First-principles data

r2SCAN+rVV10 run on InIBr4 in C2/c finished: mean Bader basin volume (In) = 15.2 Å³, mean Bader basin volume (I) = 45.8 Å³, mean Bader basin volume (Br) = 36.4 Å³